First-principles data

Q: What does r2SCAN+U (U by linear response) give for tetragonal CuCdF4 [No. 140] (element: Cu)?
A: The band gap by r2SCAN+U, with its own U and no V is 4.54 eV.

Task: estimate the r2SCAN+U (U by linear response) result for tetragonal CaCuF4 [No. 140] (element: Cu).
Answer: band gap by r2SCAN+U, with its own U and no V 5.36 eV